Computed values

Within LDA, CuSbPCl (space group P3m1) is found to have a calculated direct band gap of 0.778 eV.
Within LDA, a sheet of ordered Hf0.25Zr0.75Se2 (space group P-3m1) (thickness 1 layer) is found to have a VBM depth below vacuum of 5.74 eV.
Within PBEsol, the (11-20) facet of θ-tantalum mononitride (d_slab = 8.8 Å) is found to have a workfunction of 4.50 eV. In the lab, TaN (phase not stated) shows a work function of 4.3 eV (film, approximate, gate metal).
Bi substituting for Si in SnSiO4 (space group Cmmm) (1 in 4) was studied in SevenNet-0+D3(BJ) (machine-learned potential), where its substitutional energy equals 5.57 eV.